Calculated properties

Q: What does r2SCAN give for Zr at the fcc Cu Σ27(115)[1-10] symmetric tilt grain boundary (preferred segregation site, areal solute density 1/1.00 nm⁻²)?
A: The distance between the zirconium solute and its closest copper neighbor is 2.60 angstrom, the net Bader charge of the Zr solute is 1.58 e and the Voronoi cell volume of the Zr solute is 14.1 Å³.